## Ba3Ta2O3S4 (space group P63)
r2SCAN+rVV10 results
density of states within about 0.4 eV of the Fermi level: 0.284 states/eV per atom

## SnGe3S4 (space group Pmmm)
LDA results
density of states within about 0.2 eV of the Fermi level: 0.028 states/eV per atom

## Mn2Fe3Pt2Ni3 (space group P4/mmm)
PBEsol results
remark: doubtful
elastic constant C13: 154.4 GPa
elastic constant C33: 286.4 GPa
elastic constant C44: 123.1 GPa
largest spin moment on one atom: 3.266 μB
Poisson's ratio (Hill average): 0.286
longitudinal speed of sound in a polycrystal: 5.142 km/s

## AlGaV2O8 (space group Cm), on the lattice of AlGaNb2O8
TPSS results
calculated band gap: 2.19 eV

## FrKGaAgCl6 (space group F-43m), on the lattice of FrKScAgCl6
r2SCAN results
onset of strong absorption (10 per μm): 3.582 eV
reflectance at 589 nm: 10.94 %
refractive index at 589 nm: 1.988
extinction coefficient at 589 nm: 0.030
refractive index at 193 nm: 2.028
extinction coefficient at 193 nm: 0.425

## ZnAlNO (space group Pmc21)
r2SCAN results
calculated smallest direct gap: 2.914 eV

## CSi5 (space group P-3m1)
PBEsol results
density of states within about 0.4 eV of the Fermi level: 0.138 states/eV per atom

## Sr2SnSb2 (space group Immm)
PBEsol results
density of states within about 0.2 eV of the Fermi level: 0.399 states/eV per atom

## Pb5ZnSe6 (space group C2/m), +2% [001] uniaxial strain
evGW0@PBEsol results
calculated smallest direct gap: 0.916 eV

## B3AlP4 (space group Amm2)
PBEsol+D3 results
volume: 13.6 Å³ per atom

## HfZr4Zn5 (space group P4/mmm), -1.6% uniaxial strain along [100]
r2SCAN+SOC results
density of states within about 0.2 eV of the Fermi level: 0.252 states/eV per atom

## Li2CaNb2O7 (space group I4/mmm)
r2SCAN results
mean electron effective mass: 0.45 electron masses